DFT results

compound, symmetry, theory, remark, enthalpy of mixing ΔH_mix from the I4/mmm end members CaAl₄ and CaGa₄ [meV per atom]
ordered CaAl₃.₅Ga₀.₅, C222, r²SCAN, doubtful: the cell and its end members may not have kept one structure, 7.895